Computed values

crystal	case	theory	remark	result
Ar + Bi system (two neutral atoms in free space)	lowest potential curve found, separated-atom asymptote set to zero	scalar-relativistic LDA	not checked against measurements	interaction energy (0.3 Å apart) 8633.2 eV; interaction energy (0.35 Å apart) 5830.0 eV; interaction energy (0.4 Å apart) 4048.2 eV; interaction energy (0.45 Å apart) 2882.6 eV; interaction energy (0.5 Å apart) 2110.8 eV; interaction energy (0.6 Å apart) 1211.6 eV
an isolated pair of neutral Kr and Nb atoms	lowest electronic state found, relative to the separate atoms	scalar-relativistic LDA	not checked against measurements	interaction energy (0.3 Å apart) 9243.0 eV; interaction energy (0.35 Å apart) 6159.6 eV; interaction energy (0.4 Å apart) 4303.1 eV; interaction energy (0.45 Å apart) 3139.8 eV; interaction energy (0.5 Å apart) 2260.2 eV; interaction energy (0.6 Å apart) 1215.6 eV
an isolated pair of neutral Sr and Cs atoms	lowest electronic state found, relative to the separate atoms	scalar-relativistic MP2	not checked against measurements	interaction energy (4.4 Å apart) 0.052 eV
Cr + Au system (two neutral atoms in free space)	lowest potential curve found, separated-atom asymptote set to zero	scalar-relativistic r2SCAN	not checked against measurements	interaction energy (0.7 Å apart) 736.4 eV; interaction energy (0.8 Å apart) 425.0 eV; interaction energy (0.9 Å apart) 254.9 eV; interaction energy (1 Å apart) 157.2 eV; interaction energy (1.1 Å apart) 98.77 eV; interaction energy (1.2 Å apart) 63.22 eV
Sb + Re system (two neutral atoms in free space)	lowest potential curve found, separated-atom asymptote set to zero	scalar-relativistic PBE0	not checked against measurements	interaction energy (0.4 Å apart) 8336.6 eV; interaction energy (0.45 Å apart) 5767.8 eV; interaction energy (0.5 Å apart) 4122.3 eV; interaction energy (0.6 Å apart) 2258.3 eV; interaction energy (0.7 Å apart) 1293.0 eV; interaction energy (0.8 Å apart) 762.1 eV
Mn + Hf system (two neutral atoms in free space)	lowest potential curve found, separated-atom asymptote set to zero	scalar-relativistic Hartree-Fock	not checked against measurements	interaction energy (0.3 Å apart) 9915.5 eV; interaction energy (0.35 Å apart) 6586.3 eV; interaction energy (0.4 Å apart) 4458.3 eV; interaction energy (0.45 Å apart) 3090.2 eV; interaction energy (0.5 Å apart) 2200.7 eV; interaction energy (0.6 Å apart) 1186.2 eV
O + Kr system (two neutral atoms in free space)	lowest potential curve found, separated-atom asymptote set to zero	scalar-relativistic MP2	not checked against measurements	interaction energy (1.6 Å apart) 1.729 eV; interaction energy (1.8 Å apart) 1.327 eV; interaction energy (2 Å apart) 1.419 eV; interaction energy (2.2 Å apart) 0.711 eV; interaction energy (2.4 Å apart) 0.332 eV; interaction energy (2.6 Å apart) 0.141 eV
Rh + Pt system (two neutral atoms in free space)	lowest potential curve found, separated-atom asymptote set to zero	scalar-relativistic ωB97M-V	not checked against measurements; lacks spin-orbit coupling, which matters here	interaction energy (1.1 Å apart) 155.6 eV; interaction energy (1.2 Å apart) 96.77 eV; interaction energy (1.3 Å apart) 60.55 eV; interaction energy (1.4 Å apart) 36.87 eV; interaction energy (1.5 Å apart) 21.84 eV; interaction energy (1.6 Å apart) 12.38 eV
Fe + Rh system (two neutral atoms in free space)	lowest potential curve found, separated-atom asymptote set to zero	scalar-relativistic ωB97M-V	not checked against measurements	interaction energy (1.2 Å apart) 37.79 eV; interaction energy (1.3 Å apart) 22.36 eV; interaction energy (1.4 Å apart) 13.37 eV; interaction energy (1.5 Å apart) 7.288 eV; interaction energy (1.6 Å apart) 3.573 eV; interaction energy (1.8 Å apart) -0.240 eV
Co + Sr system (two neutral atoms in free space)	lowest potential curve found, separated-atom asymptote set to zero	scalar-relativistic MP2	not checked against measurements; less sure, as one determinant describes the pair poorly; far from CCSD(T), as second order isn't enough	interaction energy (1.6 Å apart) 2.363 eV; interaction energy (1.8 Å apart) 0.027 eV
an isolated pair of neutral Cr and Se atoms	lowest electronic state found, relative to the separate atoms	scalar-relativistic CCSD(T)	not checked against measurements; less sure, as one determinant describes the pair poorly	interaction energy (2 Å apart) -2.162 eV
an isolated pair of neutral O and Mg atoms	lowest electronic state found, relative to the separate atoms	scalar-relativistic r2SCAN	not checked against measurements	interaction energy (0.3 Å apart) 1021.0 eV; interaction energy (0.35 Å apart) 704.8 eV; interaction energy (0.4 Å apart) 495.3 eV; interaction energy (0.45 Å apart) 354.6 eV; interaction energy (0.5 Å apart) 258.7 eV; interaction energy (0.6 Å apart) 145.7 eV
an isolated pair of neutral H and Sn atoms	lowest electronic state found, relative to the separate atoms	scalar-relativistic MP2	not checked against measurements	interaction energy (1.2 Å apart) 1.783 eV; interaction energy (1.3 Å apart) -0.056 eV; interaction energy (1.4 Å apart) -1.208 eV
Al + Os system (two neutral atoms in free space)	lowest potential curve found, separated-atom asymptote set to zero	scalar-relativistic LDA	not checked against measurements; lacks spin-orbit coupling, which matters here	interaction energy (1.5 Å apart) 8.932 eV; interaction energy (1.6 Å apart) 4.273 eV; interaction energy (1.8 Å apart) -1.215 eV; interaction energy (2 Å apart) -3.293 eV; interaction energy (2.2 Å apart) -3.752 eV
Zn + Ru system (two neutral atoms in free space)	lowest potential curve found, separated-atom asymptote set to zero	scalar-relativistic ωB97M-V	not checked against measurements	interaction energy (0.7 Å apart) 590.3 eV; interaction energy (0.8 Å apart) 347.5 eV; interaction energy (0.9 Å apart) 214.0 eV; interaction energy (1 Å apart) 134.4 eV; interaction energy (1.1 Å apart) 84.93 eV; interaction energy (1.2 Å apart) 54.01 eV
V + Hg system (two neutral atoms in free space)	lowest potential curve found, separated-atom asymptote set to zero	scalar-relativistic PBE0	not checked against measurements	interaction energy (0.7 Å apart) 747.4 eV; interaction energy (0.8 Å apart) 439.2 eV; interaction energy (0.9 Å apart) 269.3 eV; interaction energy (1 Å apart) 170.6 eV; interaction energy (1.1 Å apart) 110.7 eV; interaction energy (1.2 Å apart) 73.33 eV